Simulation summary

TiSiGe in P2/c by SevenNet-l3i5 (machine-learned potential) => mean atomic volume 15.1 A^3/atom
GeSi<sub>2</sub> in No. 12 by GGA-PBE => mean atomic volume 21.5 A^3/atom